| compound | symmetry | system | functional | remark | result |
|---|---|---|---|---|---|
| RuSi | Pm-3m | Au on Ru's site | r2SCAN meta-GGA | not checked against measurements; may not be converged with the cell's size | solution energy of Au relative to bulk Au and bulk Ru 4.03 eV |
| extra Ta atom in amorphous fluorosilicate glass (SiOF) with 7% F | - | net charge +2, Fermi energy at midgap, cell average over ground-state sites | PBEsol on r²SCAN geometries | not checked against measurements; the glass is a bond-switching model | solution energy relative to bulk Ta 5.50 eV; solution energy relative to a free tantalum atom -3.43 eV |
| Ti2AlC | P63/mmc | N trapped at a vacancy of C, N next to 6 Ti, including the vacancy's formation, N taken from N2 gas, removed C referred to the pure element | PBEsol on rescaled r²SCAN geometries | not checked against measurements | solution energy without ZPE correction -2.32 eV; solution energy with zero-point vibrational energy (ZPVE) evaluated at the r2SCAN level -2.29 eV |
| single interstitial Ru atom in a-La2Hf2O7 | - | net charge +3, Fermi energy at midgap, cell average over ground-state sites | r2SCAN meta-GGA | not checked against measurements; a learned potential made the glass; the glass settled further in some cells | solution energy relative to bulk Ru 3.34 eV; solution energy relative to a free ruthenium atom -2.93 eV |
| single interstitial Ni atom in a-Y2O3 | - | q = 0, average of the lowest-energy sites of the cells | DD-PBE0 on r²SCAN geometries | not checked against measurements; a learned potential made the glass; an electronic state is unsure; the glass settled further in some cells | solution energy relative to a free nickel atom -2.27 eV |
| Ti2N | P4_2/mnm, #136 | gallium interstitial | optB86b-vdW on r²SCAN geometries | not checked against measurements | solution energy of Ga relative to bulk Ga 3.65 eV |
| ZrB2 | P6/mmm, #191 | zinc-for-zirconium substitution, rich limits from the elemental reference phases or the onset of spontaneous vacancy formation, neglecting secondary compound phases | RPBE on r²SCAN geometries | not checked against measurements; may not be converged with the cell's size | solution energy of Zn under Zr-rich conditions, relative to bulk Zn 4.47 eV; solution energy of Zn under B-rich conditions, relative to bulk Zn 1.48 eV |
| WN | Pm-3m, #221 | cadmium-for-tungsten substitution | PBEsol on r²SCAN geometries | not checked against measurements | solution energy of Cd relative to bulk Cd and bulk W 4.35 eV |
| Pd2Si | P-62m, #189 | silver-for-silicon substitution, most favorable crystallographically distinct site, rich conditions limited only by the pure elements or spontaneous vacancies, no other intermetallics or compounds included | RPBE on r²SCAN geometries | not checked against measurements | solution energy of Ag under Pd-rich conditions, relative to bulk Ag -0.21 eV; solution energy of Ag under Si-rich conditions, relative to bulk Ag 1.77 eV |
| an extra Bi atom in amorphous La2O3 | - | charge 0, mean over cells' lowest sites | HSE06 on r²SCAN geometries | not checked against measurements; a learned potential made the glass; the glass settled further in some cells; this method may prefer other sites | solution energy relative to a free bismuth atom -1.47 eV |
| Mo2N | I4_1/amd, #141 | magnesium-for-molybdenum substitution | r2SCAN meta-GGA | not checked against measurements; the host's order may not be its lowest; the perfect host can distort, which makes this less sure; the ideal crystal is unstable in this method; may not be converged with the cell's size | solution energy of Mg relative to bulk Mg and bulk Mo -0.98 eV |
| HfN | Fm-3m, #225 | beryllium-for-hafnium substitution, rich limits from the elemental reference phases or the onset of spontaneous vacancy formation, neglecting secondary compound phases | optB86b-vdW on r²SCAN geometries | not checked against measurements | solution energy of Be under Hf-rich conditions, relative to bulk Be 2.19 eV; solution energy of Be under N-rich conditions, relative to bulk Be 0.54 eV |
| Mo3Si | Pm-3n, #223 | vanadium-for-molybdenum substitution, rich limits from the elemental reference phases or the onset of spontaneous vacancy formation, neglecting secondary compound phases | optB86b-vdW on r²SCAN geometries | not checked against measurements | solution energy of V under Mo-rich conditions, relative to bulk V -0.53 eV; solution energy of V under Si-rich conditions, relative to bulk V -0.93 eV |
| Ti5Si3 | P6_3/mcm, #193 | chromium-for-titanium substitution, most favorable crystallographically distinct site, rich conditions limited only by the pure elements or spontaneous vacancies, no other intermetallics or compounds included | r2SCAN meta-GGA | not checked against measurements | solution energy of Cr under Ti-rich conditions, relative to bulk Cr 0.74 eV; solution energy of Cr under Si-rich conditions, relative to bulk Cr -0.57 eV |
| PtAl2 | Fm-3m, #225 | scandium-for-platinum substitution | RPBE on r²SCAN geometries | not checked against measurements | solution energy of Sc relative to bulk Sc and bulk Pt 3.94 eV |
| ScAl | Pm-3m, #221 | osmium-for-scandium substitution, rich limits from the elemental reference phases or the onset of spontaneous vacancy formation, neglecting secondary compound phases | optB86b-vdW on r²SCAN geometries | not checked against measurements | solution energy of Os under Sc-rich conditions, relative to bulk Os 1.17 eV; solution energy of Os under Al-rich conditions, relative to bulk Os 0.22 eV |
| single interstitial In atom in a-W39Si23N38 | - | atom relaxed after insertion at the largest voids, unweighted mean over sites | RPBE on r²SCAN geometries | not checked against measurements; a learned potential made the glass | solution energy relative to bulk In 1.02 eV |
| single interstitial V atom in a-Ru80P20 | - | atom relaxed after insertion at the largest voids, unweighted mean over sites | r2SCAN meta-GGA | not checked against measurements; a learned potential made the glass | solution energy relative to bulk V -0.49 eV; E_sol at the TS of the minimum-barrier hop (vs. bulk V) 0.59 eV |
| Ti2AlN | P6_3/mmc, #194 | chromium-for-titanium substitution | optB86b-vdW on r²SCAN geometries | not checked against measurements | solution energy of Cr relative to bulk Cr and bulk Ti 1.84 eV |
| AuAl2 | Fm-3m, #225 | tantalum-for-gold substitution | RPBE on r²SCAN geometries | not checked against measurements | solution energy of Ta relative to bulk Ta and bulk Au 3.87 eV |
| NbB2 | P6/mmm, #191 | iridium-for-boron substitution | r2SCAN meta-GGA | not checked against measurements; the ideal crystal is unstable in this method | solution energy of Ir relative to bulk Ir and bulk B 2.06 eV |
| RhSi | Pnma, #62 | nickel-for-rhodium substitution, rich limits from the elemental reference phases or the onset of spontaneous vacancy formation, neglecting secondary compound phases | r2SCAN meta-GGA | not checked against measurements | solution energy of Ni under Rh-rich conditions, relative to bulk Ni 0.81 eV; solution energy of Ni under Si-rich conditions, relative to bulk Ni -0.89 eV |
| TaB2 | P6/mmm, #191 | V_B–C complex, C coordinated by 3 B, vacancy formation energy included, referenced to diamond and elemental B | r²SCAN+rVV10 on rescaled r²SCAN geometries | not checked against measurements; the real crystal is probably full of vacancies, unlike this ideal one | solution energy without ZPE correction 2.81 eV |
| GeS2 (amorphous) | - | one CH4 molecule, lowest-energy interstitial site of one cell, centre 2.98 Å from the nearest pristine host atom, shortest contact with the host H···S 2.77 Å | r²SCAN on r²SCAN+rVV10 geometries | not checked against measurements; a learned potential made the glass | binding energy of the dissolved species in the host (free gas as zero, negative if bound) 0.13 eV |
| RuTi | Pm-3m | interstitial N, most stable site, N next to 2 Ru and 4 Ti, N taken from NH3 with release of H2 | r2SCAN meta-GGA | not checked against measurements | solution energy without ZPE correction 0.78 eV; E_sol (with ZPE) 0.36 eV |
| Ta2AlC | P6_3/mmc, #194 | nickel interstitial | RPBE on r²SCAN geometries | not checked against measurements | solution energy of Ni relative to bulk Ni 0.06 eV |
| Ga2O3 (amorphous) | - | one triplet O2 molecule, deepest energy well in a single cell, centered 0.79 Å from the closest atom of the undisturbed matrix, with a closest O–O contact of 2.45 Å | r²SCAN on r²SCAN+rVV10 geometries | not checked against measurements; a learned potential made the glass; bonds of the glass change; the search can miss sites where the gas takes an electron or reacts | binding energy of the dissolved species in the host (free gas as zero, negative if bound) 0.92 eV |
| V2AlC | P63/mmc | Mg on V's site | r2SCAN meta-GGA | not checked against measurements | solution energy of Mg relative to bulk Mg and bulk V 2.08 eV |
| W2N | I41/amd | interstitial Ni | PBEsol on r²SCAN geometries | not checked against measurements; the host's order may not be its lowest; a lower, disordered structure isn't counted | solution energy of Ni relative to bulk Ni 2.89 eV |
| NiSi2 | Fm-3m, #225 | tungsten interstitial | optB86b-vdW on r²SCAN geometries | not checked against measurements | solution energy of W relative to bulk W 0.85 eV |
| InGaZnO4 (amorphous) | - | one Ar atom, lowest-energy interstitial site of one cell, centre 1.24 Å from the nearest pristine host atom, shortest contact with the host Ar···O 2.67 Å | rev-vdW-DF2 on r²SCAN+rVV10 geometries | not checked against measurements; a learned potential made the glass; bonds of the glass change | binding energy of the dissolved species in the host (free gas as zero, negative if bound) 1.48 eV |
| V2N | P-31m, #162 | potassium-for-vanadium substitution, rich limits from the elemental reference phases or the onset of spontaneous vacancy formation, neglecting secondary compound phases | RPBE on r²SCAN geometries | not checked against measurements | solution energy of K under V-rich conditions, relative to bulk K 7.15 eV; solution energy of K under N-rich conditions, relative to bulk K 5.87 eV |